DFT results

r2SCAN meta-GGA run on low-density a-InGaZnO4 (ρ = 4.75 g/cm³), O atom (neighbours Ga at 1.86 Å (which has 4 O), Ga at 1.88 Å (3 O), In at 2.15 Å (5 O); 2.36 Å from the defect) at an O vacancy (charge +1; the missing O was bonded to 2 In and 1 Ga; nearest metals Ga at 1.7 Å, In at 2.3 Å, In at 2.3 Å, Ga at 3.3 Å and Zn at 3.3 Å) (remark: a learned potential made the glass; this form is never the stable one in HSE06) finished: integrated s spin density within the atom's PAW sphere = 0.013 electrons, p spin population ρ_p inside the atom's PAW sphere = 0.033 electrons